DFT results

[rev-vdW-DF2 on r2SCAN+rVV10 geometries] a-As2Se3, reaction As-As + H2O → As-OH + H-As of one molecule with one As-As bond, at one 2.57 Å bond picked as typical, with the attacked As bonded to 2 Se and 1 As, and the leaving As to 2 Se and 1 As at angles of 96° and 97° to the bond (remark: the same calculation in r2SCAN+rVV10 missed its lab check on reaction energies; a learned potential made the glass): reaction energy ΔE referenced to the isolated molecule and the bare glass, negative if favorable = 0.75 eV